DFT results

Formula  Symmetry  Theory  Remark  Formation energy [eV/atom]
ZrTa2C3  P21/m  r2SCAN+D3(BJ)-ATM  doubtful: it includes the strain energy of another functional's geometry  -0.90
SrAl4  I4/mmm  PET-OMat-S (machine-learned potential)  -  -0.23
ordered PtGe0.5Si0.5  #26  DFT-PBE  -  -0.55
Pb2HfTiO6  Pmm2  DFT-PBE  -  -2.43